1. the reaction MoBr* + H* → Mo* + HBr* on Si-terminated Mo3Si(110): RPBE//rev-vdW-DF2 (remark: only an estimate, as no saddle converged; the top lies below the separated reactants or products) activation barrier from the separately adsorbed reactants 1.79 eV
2. surface reaction iPr-amd(ads) + CH$_3$OH(ads) → HiPr-amd(ads) + CH$_3$O(ads) on Co(0001), HiPr-amd: N,N'-diisopropylacetamidine, iPr-amd: N,N'-diisopropylacetamidinate: r²SCAN+rVV10//rev-vdW-DF2 (remark: the same calculation in rev-vdW-DF2 missed its lab check) activation barrier from the separately adsorbed reactants 0.44 eV
3. W(CH$_3$)Cl$_4$* + H* → WCl$_4$* + CH$_4$* on W(110): optB88-vdW//rev-vdW-DF2 (remark: the same calculation in rev-vdW-DF2 missed its lab check; the path may rise further; only an estimate, as no saddle converged) activation barrier from the separately adsorbed reactants 1.38 eV
4. reaction Ru(acac)* + O* → Ru(CH3C(O)CHC(CH2)O)* + OH* on Ru(10-11), acac: acetylacetonate: r²SCAN+rVV10//rev-vdW-DF2 (remark: the same calculation in rev-vdW-DF2 missed its lab check; close to its periodic image, so may depend on the cell's size; the barrier may be too low, as DFT didn't follow the whole path) activation barrier from the separately adsorbed reactants 1.16 eV
5. CH$_3$OH* + F* → CH$_3$O* + HF* on Ir(111): RPBE//rev-vdW-DF2 (remark: a lower minimum lies just before the saddle; the top lies below the separated reactants or products) activation barrier from the separately adsorbed reactants 0.18 eV
6. conversion of adsorbed CH2C(O)CCHCHC and adsorbed oxygen into adsorbed CHC(O)CCHCHC and adsorbed OH on Rh(211): optB88-vdW//rev-vdW-DF2 (remark: the same calculation in rev-vdW-DF2 missed its lab check) activation barrier from the separately adsorbed reactants 1.40 eV
7. the reaction Mo(CH2CHCH2)Cp(CO)2* + H* → MoCp(CO)2* + CH3CHCH2* on Mo(110) precovered with 11.4 H per nm², 1.75 nm² cell: optB88-vdW//rev-vdW-DF2 (remark: the same calculation in rev-vdW-DF2 missed its lab check on clean surfaces' barriers; an adsorbed state may be short-lived; the path may rise further; only an estimate, as no saddle converged) activation barrier from the separately adsorbed reactants 2.39 eV
8. H* + RuHF4* → H2* + RuF4* on Al-terminated RuAl(100): RPBE//rev-vdW-DF2 activation barrier from the separately adsorbed reactants 2.02 eV
9. reaction Ni(tmeda)Cl2* + H* → Ni(tmeda)Cl* + HCl* on Ni-terminated δ-Ni2Si(100) (axes b < a < c), tmeda: tetramethylethylenediamine: optB88-vdW//rev-vdW-DF2 (remark: the same calculation in rev-vdW-DF2 missed its lab check; only an estimate, as no saddle converged) activation barrier from the separately adsorbed reactants 1.11 eV
10. surface reaction AlH$_3$Cl(ads) + TaCl$_4$(ads) → TaHCl$_4$(ads) + AlH$_2$Cl(ads) on Al-terminated Al$_3$Ta(110): optB88-vdW//rev-vdW-DF2 (remark: the same calculation in rev-vdW-DF2 missed its lab check; the program warned about an electronic state; a lower path, on which other bonds change too, may exist) activation barrier from the separately adsorbed reactants 0.91 eV
11. elementary step NiCl$_2$* + SiI$_3$* → NiCl* + SiClI$_3$* on Ni/Si-terminated NiSi(111): r²SCAN+rVV10//rev-vdW-DF2 (remark: the same calculation in rev-vdW-DF2 missed its lab check; further bonds break past the saddle; the top lies below the separated reactants or products) activation barrier from the separately adsorbed reactants 0.42 eV
12. elementary step Al(C$_2$H$_5$)$_2$* + IrF$_6$* → Al(C$_2$H$_5$)$_2$F* + IrF$_5$* on Al/Ir-terminated IrAl(110): rev-vdW-DF2 (remark: this method missed its lab check; the surface itself rearranges) activation barrier from the separately adsorbed reactants 0.23 eV